Q: What does ωB97M-V//ωB97X-D3(BJ) give for the gas-phase dissociation SiCl2(OMe)⁻ → SiCl2⁻ + OCH3 (remark: not checked against measurements)?
A: The ΔE of dissociation at 0 K is 4.45 eV.

Q: What does HSE06 on r2SCAN geometries give for a Zn atom (bonded to 4 O; to 5 O without the defect; 2.53 Å from the defect) at an O vacancy (charge +2; the missing O was bonded to 2 In, 1 Ga and 1 Zn; nearest metals Ga at 2.1 Å, In at 2.3 Å, Zn at 2.5 Å, In at 2.7 Å and Ga at 3.6 Å) in amorphous multicomponent oxide with In, Ga and Zn cations in a mole ratio of 1:3:2 (remark: such values missed their lab check; a learned potential made the glass; includes a lasting rearrangement of the glass)?
A: The electric quadrupole interaction constant C_Q(⁶⁷Zn) is 30.8 MHz.

Task: estimate the PBEsol result for polar orthorhombic (Pca21) HfO2 with Gd on 6.25% of the cation sites and compensating vacancies on 1.56% of the O sites ((111) film at 0% biaxial strain, one quasi-random Hf30Gd2O63 cell, single domain, axis 1 the long one and 3 along the polarization as counted from fluorite) (remark: not checked against measurements).
Answer: elastic stiffness constant C$_{44}$ 85 GPa, elastic stiffness constant C$_{55}$ 79 GPa and elastic stiffness constant C$_{66}$ 117 GPa

Task: estimate the LAK on r2SCAN geometries result for an In atom (bonded to 6 O; 3.86 Å from the defect) at an O vacancy holding one H (charge +1; as H on metal; the missing O was bonded to 1 In, 1 Ga and 1 Zn; nearest metals Ga at 1.9 Å, Zn at 2.3 Å, In at 2.6 Å, Zn at 3.0 Å and In at 3.5 Å) in amorphous multicomponent oxide with In, Ga and Zn cations in a mole ratio of 4:2:3 (remark: such values missed their lab check, which had only other elements; a learned potential made the glass; the sign means little, as η is near 1).
Answer: QCC C_Q for In-115 103 MHz

Q: What does HSE06 give for one Si atom replacing C in the vicinity of the SiO$_{2}$/4H-SiC(11-20) interface (0.3 Å into the 4H-SiC from interface 2, at a site bonded to 1 O + 3 Si) (remark: one site in one model; includes a wider rearrangement of the stack; its depth differs with its charge; this method missed its lab check)?
A: The effective correlation energy U_eff at charge state +1 is 0.13 eV, the effective correlation energy U_eff at charge state 0 is 2.68 eV and the effective correlation energy U_eff at charge state -1 is -1.15 eV.

Q: What does ωB97X-D3(BJ) give for the reactant complex of the gas-phase silylation Ti(N(CH3)2)4 + SiH4 → Ti(N(CH3)2)3(SiH3) + HN(CH3)2 (singlet)?
A: The ΔS(298 K, 1 bar) relative to separated reactants is -109.8 J/(mol K) and the Hirshfeld charge of the first reactant fragment is 0.02 e.

Task: estimate the r2SCAN result for an added nitrogen atom in amorphous Ti$_{42}$Si$_{8}$N$_{50}$ (in one cell, at the highest saddle of the easiest endless path, with nearby atoms N 1.39, Ti 2.02, Ti 2.02, Ti 2.13, Ti 2.17 Å away) (remark: a learned potential made the glass).
Answer: QTAIM charge on N -1.17 e, approximate partial atomic volume of nitrogen 9.8 Å3 and maximum host-atom displacement (N atom) 0.88 Å

Q: What does r2SCAN+rVV10 give for a gain peak (mostly the antisymmetric Si-H stretch of SiH3 bonded to Si) in the infrared difference spectrum (after less before, reacting groups only, field normal to the surface, 20 cm-1 line width) of the step Si2H6(g) → Si2H5* + H* (at neighbouring atoms of two dimers in one row (bare Ge and bare Ge)) on clean, 2×1-reconstructed (001) face of germanium (A$_{cell}$ = 2.6 nm²) (remark: not checked against measurements; this method's intensities are noisy on Si and Ge, and weak ones by twofold or more; the product may have lower forms)?
A: The IR band strength gained per cell, quoted for a single line with the same peak height is 54 km/mol.

Q: What does scalar-relativistic r2SCAN give for the isolated neutral He–B diatomic system (lowest state found, E(AB) − E(A) − E(B)) (remark: not checked against measurements)?
A: The V(r = 1.2 Å) is 2.104 eV, the V(r = 1.3 Å) is 1.641 eV, the V(r = 1.4 Å) is 1.292 eV, the V(r = 1.5 Å) is 1.015 eV, the V(r = 1.6 Å) is 0.792 eV and the V(r = 1.8 Å) is 0.467 eV.

Q: What does r2SCAN-D4//ωB97X-D3(BJ) give for the reaction AlCl(NH$_{3}$)(g) → AlCl(g) + NH$_{3}$(g) (remark: not checked against measurements)?
A: The bond dissociation energy (BDE) at 0 K is 0.51 eV.

Q: What does r2SCAN+rVV10 give for Ta(NMe2)5 adsorbed on amorphous InGaZnO4 with 6.9 OH per nm² (non-dissociative adsorption, θ = 0.86 nm⁻²) (remark: one small patch, and a learned potential made the glass; the surface is metastable, as it has a lower form; at best metastable, as a reacted form is lower in r2SCAN+rVV10)?
A: The minimum Ta-O distance between adsorbate Ta and surface O is 2.11 Å, the minimum N-Ga distance between adsorbate N and surface Ga is 2.04 Å, the minimum H-bond length, surface O-H···N (H···acceptor distance) is 1.98 Å, the largest Δr(Ta–N) upon adsorption is 0.305 Å, the largest Δr(C–N) upon adsorption is 0.028 Å and the largest Δr(C–H) upon adsorption is -0.011 Å.

Task: estimate the ωB97X-D3(BJ) result for gaseous RhCl(CO)3⁺ (doublet, cation of: tricarbonylchlororhodium).
Answer: energy of zero-point vibrations 0.706 eV, minimum harmonic frequency ω$_{min}$ 27 cm⁻¹ and highest harmonic vibrational frequency 2354 cm⁻¹